## ScRu2Ga2 (P4/mbm), neutral Sc-on-Ru antisite, 30-atom cell
PBEsol results
DOS within ~0.4 eV of EF: 0.523 states/eV per atom

## VIr3 (Pm-3m), Au substituting for V, 1 in 8
SOGGA results
DOS within ~0.4 eV of EF: 0.700 states/eV per atom

## Co2AgCu2 (P3m1), Li substituting for Ag (site 2 of 2), 16.7% Li
r2SCAN results
DOS within ~0.4 eV of EF: 0.549 states/eV per atom
electron spin polarization in an energy window around EF: -49.42 %
net spin magnetic moment per cell: 21.36 μ_B
maximum local spin moment: 1.915 μ_B

## W5GeSi9 (I4mm), Nb substituting for W (site 1 of 5), 5% Nb
r2SCAN results
DOS within ~0.4 eV of EF: 0.140 states/eV per atom